## FeCuF₆ in #148
HSE results
volume per atom: 12.6 Å³/atom

## BaSiO3 in P212121
HSE results
computed minimum direct band gap: 6.48 eV
density: 4.38 g cm⁻³
decomposition energy (negative if stable): 23 meV atom⁻¹
measured: density = 4.4 g/cm³

## Fe₂LiNaCl₆ in #31
HSE results
computed energy gap: 3.79 eV

## CsNaAg4Te3 in P4/mmm
r2SCAN+rVV10 results
formation energy: -0.49 eV atom⁻¹

## AgI₂ in #166
HSE results
computed minimum direct band gap: 1.06 eV

## Mo3SbS3 in R-3
r2SCAN+rVV10 results
computed energy gap: 0.00 eV

## Bi2AlTe2Br5 in P-1
r2SCAN+D4 results
remark: the crystal is unstable
ΔE for Br(s) release: 1.14 eV atom⁻¹

## SrTe2 in I4/mcm
HSE results
computed energy gap: 0.89 eV

## UGa2Al in P4/mmm
r²SCAN results
volume per atom: 19.3 Å³/atom

## PtAgK₂O₄ in #65
r²SCAN results
volume per atom: 14.6 Å³/atom

## LaNa₃Br₆ in #5
r2SCAN+rVV10 results
formation energy: -1.94 eV atom⁻¹

## hexagonal perovskite Ta₄Ba₅O₁₅
DD-r2SCANH with spin-orbit coupling results
computed energy gap: 5.37 eV
measured: band gap = 3.9 eV (layered perovskite type, powder)